Crystal & Space group & Case & Method & Remark & Electronic density of states near the Fermi level (within about 0.2 eV) [states/eV per atom] \\
\hline
(11-20) NbHfCN surface & R3m & film thickness 7.9 Å & LDA & doubtful & 0.432 \\
(0001) Lu surface & P6_3/mmc & film thickness 21.9 Å & r²SCAN & - & 1.976 \\